Simulation summary

| formula | space group | functional | remark | maximum zone-center phonon frequency (no LO-TO splitting) [cm^-1] |
|---|---|---|---|---|
| AlCuRuIr | F-43m | GGA-PBEsol | without LO-TO splitting | 333 |